r2SCAN+D3(BJ) run on PtSnHfTe6 (P3m1, no. 156), at p = 4.5 GPa finished: change in volume = -9.334 %
rev-vdW-DF2 run on Fe2AsI (R3m, no. 160), at p = 6 GPa finished: change in volume = -13.47 %
PBEsol run on CoFe6 (R-3m, no. 166), at p = 1.5 GPa finished: change in volume = -0.699 %
r2SCAN+D3(BJ) run on AlGa3Se3S (P3m1, no. 156), at p = 1.5 GPa finished: change in volume = -4.226 %